DFT results

monoclinic NbTaC in C2/m, neutral missing Nb atom, (11-20) biaxial strain ε = +1.5%, 24-atom cell, relative to the pure elements
functional: optB88-vdW
remark: doubtful: it includes the strain energy of another functional's geometry
formation energy: 4.66 eV